First-principles data

Cl-covered Ge(111), reaction GeCl2(g) + Cl* → GeCl3* (insertion in a surface bond) at a surface Ge atom, 1.25 nm² cell; r2SCAN+rVV10; d(Ge–Ge) at the TS (bond formed): 2.75 Å; d(Ge–Cl) at the TS (bond formed): 2.37 Å; d(Ge–Cl) at the TS (bond cleaved): 2.55 Å; lower bound on the imaginary vibrational wavenumber of the transition state: 118 1/cm